| formula | space group | case | method | remark | formation energy [eV/atom] |
|---|---|---|---|---|---|
| C2H4N2NiO4 | P21/c | - | N12 | not the ground state; doubtful: it includes the strain energy of another functional's geometry | -0.74 |
| CuInSnTe4 | Imma | - | GGA-PBEsol | - | -0.13 |
| Cd2NiC10N4O8H14Cl4 | P-1 | - | GGA-PBEsol | - | -0.64 |
| VHf3S4Te4 | P3m1 | - | LDA | doubtful: it includes the strain energy of another functional's geometry | -1.14 |
| ZrCrPt6 | P4/mmm | - | SevenNet-l3i5 (machine-learned potential) | - | -0.61 |
| CoNi3SiGe | P3m1 | - | r²SCAN | - | -0.29 |
| NbSn2S6 | R-3 | - | r2SCAN+D3(BJ) | - | -0.75 |
| Sc5Pb4 | C2/m | - | PET-MAD-S 1.6 (machine-learned potential) | - | -0.48 |
| SrCaSSe | R3m | - | HSE06 | - | -2.26 |
| TiPt2Se6 | C2/m | - | rev-vdW-DF2 | - | -0.58 |
| BeHgGe2P4 | Aem2 | - | GGA-PBEsol | - | -0.08 |
| Ga5N3O3 | Pmm2 | - | r²SCAN | - | -1.24 |
| HfSnSe2Te2 | P3m1 | - | HSE06+D3(BJ) | doubtful: it includes the strain energy of another functional's geometry | -0.73 |
| TiSn2S3Se3 | R3 | - | r2SCAN+rVV10 | - | -0.75 |
| TlCuSnTe3 | P21/m | - | SOGGA | - | -0.13 |
| Y2FeCoGe4 | C2 | ordered, space group C2 | r²SCAN | - | -0.50 |